Computed values

N4 Si2 Sn1 [P21/m]
functional: PBEsol
electron band mass: 0.40 m_0

FeN (iron mononitride) [I-4m2], neutral Vac(Fe), +2.4% biaxial (001) strain, 32-atom supercell, Fe-rich conditions
functional: PBEsol
remark: doubtful
E_f: 1.6 eV

Ge1 O4 Si1 [P21/c]
functional: LDA
remark: doubtful: it includes the strain energy of another functional's geometry
formation energy: -2.5 eV/atom

Hf1 Se4 Sn1 [P2/m], 2D sheet, 2-layer
functional: r2SCAN+D3(BJ)
nearest-neighbor distance averaged over all atoms: 2.677 Å
geometric thickness (center to center of the outermost atoms): 9.401 Å
average layer spacing d_avg: 6.260 Å

AgCuSn [I4/mmm], (100) surface, 4.1 Å film
functional: PBEsol
density of states within about 0.2 eV of the Fermi energy: 0.518 states/eV per atom

Ag1 Cu1 Ni1 Sn1 [F-43m]
functional: r2SCAN
atomic volume: 15 Å^3/atom

ZrO2 (zirconium oxide) [P42/nmc], (100) surface, t_film = 10.9 Å
functional: r2SCAN+rVV10
remark: doubtful: the cells may differ in a second way, such as a distortion that only some of them made, so their differences needn't come from the stated change
electron affinity (EA): 2.2 eV
measured: ZrO2 (phase not stated): electron affinity = 2.5 eV

CsGeBr3 (caesium germanium bromide) [I4/mcm]
functional: HSE06@PBE
calculated VBM–CBM gap: 1.3 eV